Simulation summary

When SrLaCo (Cmcm) is calculated with PBEsol, the lattice constant a is 3.916 Å, the lattice constant b is 23.87 Å, the lattice constant c is 3.931 Å, the density is 5.160 g/cm³, the mean distance to the nearest neighbour is 3.006 Å and the shortest distance between two atoms is 2.336 Å.
We ran PBEsol on a titanium atom occupying a chromium lattice site (TiCr) in CrPd9Ag2 (P4/mmm) (1/4 substitution) (remark: not the ground state) and found that its lattice constant a is 3.900 Å, its lattice constant c is 11.64 Å, its mean distance from the doped site to its 12 nearest neighbours is 2.711 Å and its change in volume per atom is 0.268 %.
When Sr3GeO (Imma) is calculated with r2SCAN, the lattice constant a is 7.119 Å, the lattice constant b is 10.10 Å and the lattice constant c is 7.157 Å.
When a rhenium atom occupying a platinum lattice site (RePt) (site 2 of 3) in platinum(II) sulfide (PtS) (P4_2/m) (1/16 substitution) is calculated with r2SCAN, the lattice constant a is 6.493 Å, the lattice constant c is 6.548 Å, the mean distance from the doped site to its 4 nearest neighbours is 2.375 Å and the change in volume per atom is 0.281 %.
We ran PBEsol on Fe substituting for Ti (14-fold site) in HfTi4N (P-1) (1 in 24) and found that its lattice constant a is 5.163 Å, its lattice constant b is 5.581 Å, its lattice constant c is 7.035 Å, its mean distance from the doped site to its 2 nearest neighbours is 1.933 Å and its change in volume per atom is -1.346 %.
We ran r2SCAN on a gold atom occupying a zinc lattice site (AuZn) in Hf2PdZnGe2 (Pmc2_1) (1/4 substitution) and found that its lattice constant a is 3.957 Å, its lattice constant b is 7.746 Å, its lattice constant c is 6.605 Å, its mean distance from the doped site to its 4 nearest neighbours is 2.607 Å and its change in volume per atom is 0.771 %.
When a silicon atom occupying a boron lattice site (SiB) in Ga3Al2BAs6 (C2) (16.7% Si substitution) is calculated with r2SCAN, the lattice constant a is 5.561 Å, the lattice constant b is 16.65 Å, the lattice constant c is 5.549 Å, the mean distance from the doped site to its 4 nearest neighbours is 2.384 Å and the change in volume per atom is 1.489 %.
We ran r2SCAN on Ni3Au3Te8 (R-3m) and found that its lattice constant a is 7.826 Å and its lattice constant c is 19.85 Å.
We ran r2SCAN on a bismuth atom occupying a selenium lattice site (BiSe) in famatinite-type Cu3AsSe4 (1/16 substitution) and found that its lattice constant a is 5.587 Å, its lattice constant c is 11.17 Å, its mean distance from the doped site to its 4 nearest neighbours is 2.667 Å and its change in volume per atom is 1.786 %.
When Au substituting for Cd (site 3 of 5) in MgCd5S4Te2 (Cm) (1 in 15) is calculated with r2SCAN, the lattice constant a is 15.98 Å, the lattice constant b is 4.212 Å, the lattice constant c is 10.28 Å, the mean distance from the doped site to its 4 nearest neighbours is 2.688 Å and the change in volume per atom is -0.663 %.
When ordered Hg0.75Zn0.25S (P-43m) is calculated with r2SCAN, the lattice constant a is 5.786 Å.
We ran r2SCAN on Ba4MgSn (P4/mmm) and found that its lattice constant a is 4.346 Å, its lattice constant c is 15.60 Å, its density is 3.902 g/cm³, its mean distance to the nearest neighbour is 3.670 Å and its mean distance from Sn to its 8 nearest neighbours is 3.609 Å.